| Compound | Space group | System | Functional | Density of states within about 0.2 eV of the Fermi level [states/eV per atom] |
|---|---|---|---|---|
| monoclinic Al₅CuPt₂ | Pm | -1.5% (010) biaxial strain | PBE | 0.287 |